We ran DFT-r2SCAN on rhombohedral Mg$_{2}$Ga$_{3}$ (R$\bar{3}$m) and found that its atomic volume is 18.9 Å³ per atom.

We ran DFT-HSE06 on Pt2CuAl (P4/mmm) and found that its DOS within ~0.2 eV of E$_{F}$ is 0.164 states/eV per atom and its mean Fermi speed is 6.765 10⁵ m/s.